Simulation summary

Calculations on a P4mm PbTiO3(001) slab between two SrO-terminated SrRuO3(001) electrodes held at the same potential (17 cation planes thick, ending in TiO2, cubic perovskite SrRuO3 strained to fit the film, abrupt single-domain model, with Hf in place of all the outermost cations at its top interface, polarized away from the top interface) with r2SCAN+rVV10 (remark: not checked against measurements; sensitive to spin; carriers spilled into the film in r2SCAN+rVV10, so barriers and fields reflect a pinned band edge, not the interface; sensitive to spin in the reference capacitor; carriers spilled into the film in r2SCAN+rVV10, so barriers and fields reflect a pinned band edge, not the interface in the reference capacitor) yield a change in the top electron barrier on going from the stoichiometric to the off-stoichiometric interface of -0.44 eV.
Calculations on a polar Pca2_1 Hf0.5Zr0.5O2(001) slab between the (110) faces of two tungsten electrodes shorted together (8-cation-layer ordered-alloy film, bcc-W electrodes strained to the film lattice, monodomain, sharp interfaces, P relative to cubic fluorite, topmost cation layer fully substituted with La, 1/2 O vacancies at the top interface per cation in that layer, P pointing away from the top electrode) with LDA on r2SCAN+rVV10 geometries (remark: not checked against measurements) yield a change in the top electron barrier on going from the stoichiometric to the off-stoichiometric interface of 0.57 eV.
Calculations on a polar Pca2_1 Hf0.5Zr0.5O2(001) slab between the Ti faces of two TiN(111) electrodes shorted together (8 cation layers thick, ordered alloy, rock-salt TiN strained to match the film, abrupt interfaces, single domain, polarization referenced to cubic fluorite, 1/2 extra F per outermost cation at the top interface, polarization pointing away from that interface) with LDA on r2SCAN+rVV10 geometries (remark: not checked against measurements; the reference film became distorted at an interface) yield a change in the top electron barrier on going from the stoichiometric to the off-stoichiometric interface of -0.23 eV.
Calculations on a polar Pca2_1 Hf0.5Zr0.5O2(001) slab between the (110) faces of two molybdenum electrodes shorted together (8 cation layers, chemically ordered alloy, body-centered cubic Mo strained into lattice match with the film, sharp-interface monodomain model, P relative to Fm-3m fluorite, top-interface O excess of 1/2 per terminating cation, polarized from bottom to top) with r2SCAN+rVV10 (remark: not checked against measurements) yield a change in the top electron barrier on going from the stoichiometric to the off-stoichiometric interface of 0.09 eV.